First-principles data

When Ni2TaGa in Fm-3m (r2SCAN structure) is calculated with r²SCAN + Boltzmann transport with a constant mean free path (remark: this method missed its lab check; the lattice has imaginary phonons at 295 K in one or more functionals), the apparent carrier density from the size of the mean Hall coefficient at 295 K is 2.17 ×10²² cm⁻³ and the Hall mobility at 295 K per nm of mean free path is 2.34 cm²/(V s).